* CoVO₄ (No. 12), (001) slab, 5.9 Å thick film: HISS (remark: doubtful) ionization potential 8.57 eV
* HfSeTe (C2/m), sheet, 3 layers: r2SCAN+D3(BJ) ionization potential 5.04 eV
* In₂GaP₂Sb (No. 8), (010) slab, 8.4 Å thick film: GGA-PBEsol ionization potential 4.94 eV
* KLi2As (Pmmn), (100) surface, 8.9 Å film: PBEsol+D3(BJ) ionization potential 3.58 eV
* AgS₂ (No. 69), nanosheet, thickness 1 layer: LDA ionization potential 5.68 eV
* copper(III) oxide (No. 43), (010) slab, 5.9 Å thick film: HISS ionization potential 8.51 eV
* Zn₃S₂Se (No. 156), (112̄0) slab, 3.9 Å thick film: TPSS ionization potential 6.01 eV
* Pb3S2Se (Immm), (100) surface, 8.4 Å film: HSEsol+SOC ionization potential 5.05 eV